Computed values

## NaB(OH)4 (P212121)
hybrid DFT (HSE06) results
calculated Eg^dir: 7.27 eV
calculated band gap including spin-orbit coupling: 7.21 eV

## La3Pd4P4 (Immm)
DFT (r2SCAN) results
average Bader charge of La: 1.62 e
average Bader charge of Pd: -0.46 e
average Bader charge of P: -0.75 e

## Ag2 Br8 Re1 Tl1 (P2/m)
r2SCAN+rVV10 results
magnetic moment per atom: 0.0 μB per atom

## Nb4AuSiC2 (P-6m2)
DFT (r2SCAN) results
plasma frequency: 3.30 eV
RMS Fermi velocity: 3.65 ×10⁵ m/s
electrical resistivity times electron MFP: 18.4 ×10⁻¹⁶ Ω m²
minimum unscreened plasma frequency: 2.74 eV
ωp,max: 3.54 eV
resistivity × MFP along the best axis: 16.1 ×10⁻¹⁶ Ω m²

## C14H6CrO6S (P-1)
r2SCAN+rVV10 results
average Bader charge of Cr: 1.25 e
average Bader charge of H: 0.10 e
average Bader charge of C: 0.38 e
average Bader charge of O: -1.20 e
average Bader charge of S: 0.11 e

## Ag1 Ca1 Ge2 Zn1 (I-4m2)
DFT (r2SCAN) results
shear modulus G: 35.0 GPa
elastic modulus: 90.0 GPa
Poisson coefficient: 0.29
theoretical density: 6.03 g cm⁻³
bulk modulus (K): 70.4 GPa
elastic anisotropy index Aᵁ: 0.40

## Cu4ZnAl (C2/m)
DFT (r2SCAN) results
V/N: 12 A^3/atom

## NbAu2Zn (P4/mmm)
DFT (r2SCAN) results
average Bader charge of Nb: 1.09 e
average Bader charge of Au: -0.81 e
average Bader charge of Zn: 0.53 e